Simulation summary

N_O defect in a-In-Ga-Zn-O with a cation ratio of In:Ga:Zn = 1:4:1, for E_F at the conduction band minimum and ½N₂ and ½O₂ reservoirs, at the oxygen site formerly bound to gallium at 1.81, 1.93 and 1.94 Å by DD-PBE0 (remark: a learned potential made the glass; not checked against measurements, and a related check on crystals missed; one site in one model; includes a lasting rearrangement of the glass) -> formation energy (charge -1) 2.48 eV
N-doped amorphous Ga-Zn-O (one N_O, Ga:Zn = 1:1), Fermi level at the conduction band edge, reference states ½N₂ and ½O₂, oxygen site with original nearest neighbors Ga (1.80 Å) and Zn (1.85, 1.96 Å) by DFT-r2SCAN (remark: a learned potential made the glass; not checked against measurements, and a related check on crystals missed; one site in one model) -> formation energy (charge +1) 5.86 eV, formation energy (charge -1) 3.85 eV
interstitial O in amorphous InGaZnO4, at a site where it rests at charge 0 as a peroxide ion, with O bonded to Ga at 1.95 Å, Ga at 2.16 Å, and O bonded to Zn at 1.99 Å, Ga at 2.03 Å, Fermi level at the conduction band minimum, against ½O2 by DFT-HSE06 (remark: a learned potential made the glass; not checked against measurements, and a related check on crystals missed; one site in one model) -> formation energy (charge 0) 0.45 eV
CCOH adsorbate on Rh(211) by rev-vdW-DF2 (remark: this method missed its lab check) -> formation energy (against CH4(g), H2O(g) and H2(g)) 2.04 eV